DFT results

1. a 5-layer stack of BN in Ab Ca Bc Cb Ba stacking, sites lettered from the bottom, anions in capitals: optB86b-vdW (remark: not checked against measurements) VBM relative to the vacuum level above -5.886 eV, CBM energy referenced to the top-surface vacuum level -1.686 eV
2. a 4-layer stack of WS2 in AbA CaC BcB CbC stacking, sites lettered from the bottom, anions in capitals: rev-vdW-DF2 with spin-orbit coupling (remark: not checked against measurements) energy of the valence band top at the Gamma point measured from the vacuum level above -5.332 eV, fraction of the VBM probability density in layer 1 from the bottom 19 %, fraction of the VBM probability density in layer 2 from the bottom 48 %, fraction of the VBM probability density in layer 3 from the bottom 28 %, fraction of the VBM probability density in layer 4 from the bottom 5 %, energy of the conduction band bottom at 0.53 of the Γ-to-K line with the top-side vacuum level set to zero -4.334 eV
3. 5L WSe2 (AbA/CaC/AbA/CaC/AbA stacking), sites lettered from the bottom, anions in capitals: HSE06 on r2SCAN+rVV10 geometries (remark: not checked against measurements) energy of the valence band top at the Gamma point measured from the vacuum level above -5.261 eV, fraction of the VBM probability density in layer 1 from the bottom 5 %, fraction of the VBM probability density in layer 2 from the bottom 25 %, fraction of the VBM probability density in layer 3 from the bottom 40 %, fraction of the VBM probability density in layer 4 from the bottom 25 %, fraction of the VBM probability density in layer 5 from the bottom 5 %
4. 5-layer stack of MoS2 in AbA BcB CaC AbA CaC stacking, sites lettered from the bottom, anions in capitals: HSE06 on r2SCAN+rVV10 geometries (remark: not checked against measurements) energy of the valence band top at the Gamma point measured from the vacuum level above -5.747 eV, fraction of the VBM probability density in layer 1 from the bottom 2 %, fraction of the VBM probability density in layer 2 from the bottom 13 %, fraction of the VBM probability density in layer 3 from the bottom 36 %, fraction of the VBM probability density in layer 4 from the bottom 40 %, fraction of the VBM probability density in layer 5 from the bottom 10 %